- LuSbI6 (space group #5): optB88-vdW calculated smallest direct gap 2.578 eV
- FrK2H3 (space group #164): HSE03 calculated smallest direct gap 3.111 eV
- In2PAs (space group Pca21): HSEsol (remark: doubtful: the gap is so narrow that the bands may be crossed or inverted) calculated smallest direct gap 0.147 eV
- TiPtO4 (space group #109): GGA-PBEsol calculated smallest direct gap 0.668 eV